DFT results

CsAuF6 in R-3m, +1% biaxial strain in the (0001) plane by DFT-PBEsol -> softest optical mode frequency at q = 0 (negative if unstable) -26.36 cm-1
tetragonal CHN in I4mm by HSE06+D3 -> softest optical mode frequency at q = 0 (negative if unstable) 213.3 cm-1